Calculated properties

According to DFT-r2SCAN, Ta5TiC5 (C2/m) (anion: C) has a ΔE_hydrolysis (to CH4) of -1.82 eV per H₂O.